Computed values

Compound, Symmetry, Case, Theory, Remark, Result
sapphire (Al2O3), -, "fluorine atom occupying an oxygen lattice site paired with an oxygen-site vacancy, N↑ − N↓ equivalent to 0 μB at q = +3 and 1 μB at q = +2, higher-lying local minimum at q = +2", HSE06, the pair isn't bound at some charges; such energies were too low in their lab check, "vertical emission energy for radiative capture of an electron by the defect in charge state +3 2.71 eV; vertical absorption energy for exciting an electron from the defect at charge +2 to the conduction band 6.14 eV; photon energy of vertical emission on hole capture at charge +2, if radiative 1.97 eV; vertical excitation energy from the VBM to the defect level, initial charge state +3 5.40 eV"
GaAs, -, "technetium atom occupying a gallium lattice site, total magnetic moment 1 μB for q = +1 and 0 μB for q = 0", DD-r²SCAN, such values missed their lab check, "vertical emission energy for radiative capture of an electron by the defect in charge state +1 1.08 eV; vertical absorption energy for exciting an electron from the defect at charge 0 to the conduction band 1.22 eV; photon energy of vertical emission on hole capture at charge 0, if radiative 0.12 eV; vertical excitation energy from the VBM to the defect level, initial charge state +1 0.26 eV"
monoclinic HfO2, -, "calcium atom occupying a hafnium lattice site paired with interstitial hydrogen, N↑ − N↓ equivalent to 1 μB at q = -2 and 0 μB at q = -3, higher-lying local minimum at q = -2", HSE06, one charge is never the lowest (negative U); the pair isn't bound at some charges; the host also self-traps holes; such energies were too low in their lab check, "photon energy of vertical emission on hole capture at charge -3, if radiative 1.33 eV; vertical excitation energy from the VBM to the defect level, initial charge state -2 5.26 eV"
Si, -, "bismuth substitutional paired with a native silicon interstitial, N↑ − N↓ equivalent to 0 μB at q = +1 and 1 μB at q = 0, higher-lying local minimum at q = +1", r2SCAN, it has rearranged away from the named sites; such energies were too low in their lab check, "vertical emission energy for radiative capture of an electron by the defect in charge state +1 0.65 eV; vertical absorption energy for exciting an electron from the defect at charge 0 to the conduction band 0.72 eV; photon energy of vertical emission on hole capture at charge 0, if radiative 0.05 eV; vertical excitation energy from the VBM to the defect level, initial charge state +1 0.12 eV"
AlN, -, "calcium atom occupying an aluminum lattice site paired with an aluminum-site vacancy, total magnetic moment 2 μB for q = +2 and 1 μB for q = +1", HSE06, the same atoms are lower as another defect; such energies were too low in their lab check, "vertical emission energy for radiative capture of an electron by the defect in charge state +2 4.20 eV; vertical excitation energy from the VBM to the defect level, initial charge state +2 1.39 eV"
diamond (C), -, "lattice vacancy paired with interstitial hydrogen, total magnetic moment 1 μB for q = 0 and 2 μB for q = -1", HISS, may be a broken-symmetry spin state; such values missed their lab check, "vertical emission energy for radiative capture of an electron by the defect in charge state 0 3.01 eV; vertical absorption energy for exciting an electron from the defect at charge -1 to the conduction band 3.28 eV; photon energy of vertical emission on hole capture at charge -1, if radiative 2.74 eV; vertical excitation energy from the VBM to the defect level, initial charge state 0 3.01 eV"
monoclinic ZrO2, P21/c, "vanadium (V, which isn't a vacancy) on Zr's site, net spin 2 μB at charge -1 and 3 μB at charge -2", DD-r²SCAN, the host also self-traps holes; such values missed their lab check, "photon energy of vertical emission on hole capture at charge -2, if radiative 3.67 eV; vertical excitation energy from the VBM to the defect level, initial charge state -1 5.88 eV"
ZrHfO4, Pc, "silver atom occupying a hafnium lattice site, total magnetic moment 0 μB for q = -1 and 1 μB for q = -2", HISS, such values missed their lab check, vertical emission energy for radiative capture of an electron by the defect in charge state -1 3.08 eV; vertical absorption energy for exciting an electron from the defect at charge -2 to the conduction band 5.56 eV
alpha-quartz SiO2, P3221, "F on O's site next to a vacancy of O, net spin 1 μB at charge +2 and 0 μB at charge +1, in a metastable form at charge +1", DD-r²SCAN, one charge is never the lowest (negative U); the pair isn't bound at some charges; such values missed their lab check, "vertical emission energy for radiative capture of an electron by the defect in charge state +2 4.29 eV; vertical absorption energy for exciting an electron from the defect at charge +1 to the conduction band 8.07 eV; photon energy of vertical emission on hole capture at charge +1, if radiative 2.51 eV; vertical excitation energy from the VBM to the defect level, initial charge state +2 6.29 eV"
anatase TiO2, I41/amd, "Mg on Ti's site, net spin 1 μB at charge -1 and 0 μB at charge -2", DD-r²SCAN, one charge is never the lowest (negative U); such values missed their lab check, vertical emission energy for radiative capture of an electron by the defect in charge state -1 1.22 eV
GaN, -, "iron atom occupying a gallium lattice site paired with a tin atom occupying a gallium lattice site, N↑ − N↓ equivalent to 5 μB at q = +1 and 4 μB at q = 0, higher-lying local minimum at q = 0", DD-r²SCAN, such values missed their lab check, "vertical emission energy for radiative capture of an electron by the defect in charge state +1 0.55 eV; vertical absorption energy for exciting an electron from the defect at charge 0 to the conduction band 1.66 eV; photon energy of vertical emission on hole capture at charge 0, if radiative 2.03 eV; vertical excitation energy from the VBM to the defect level, initial charge state +1 3.14 eV"
tetragonal TiSrO3, I4/mcm, "mercury atom occupying a titanium lattice site, total magnetic moment 0 μB for q = +2 and 1 μB for q = +1", HSE06, one charge is never the lowest (negative U); depends on the cell's size; may include a distortion of the host itself; such energies were too low in their lab check, "vertical emission energy for radiative capture of an electron by the defect in charge state +2 0.96 eV; vertical absorption energy for exciting an electron from the defect at charge +1 to the conduction band 3.32 eV; vertical excitation energy from the VBM to the defect level, initial charge state +2 2.39 eV"
cubic Y2O3, Ia-3, "germanium atom occupying an yttrium lattice site, Y site, CN = 6 (O), d_avg = 2.28 Å, M = 1 μB (q = -2), 0 μB (q = -3)", r2SCAN, the host also self-traps holes; such energies were too low in their lab check, "photon energy of vertical emission on hole capture at charge -3, if radiative 3.67 eV"
4H-SiC, P63mc, "boron atom occupying a carbon lattice site paired with a magnesium atom occupying a silicon lattice site, on the quasi-cubic site of C and the quasi-cubic site of Si, net spin 1 μB at charge +2 and 2 μB at charge +1", r2SCAN, it has rearranged away from the named sites; one charge is never the lowest (negative U); the same atoms are lower as another defect; such energies were too low in their lab check, "vertical emission energy for radiative capture of an electron by the defect in charge state +2 1.04 eV; vertical absorption energy for exciting an electron from the defect at charge +1 to the conduction band 1.88 eV; photon energy of vertical emission on hole capture at charge +1, if radiative 0.73 eV; vertical excitation energy from the VBM to the defect level, initial charge state +2 1.57 eV"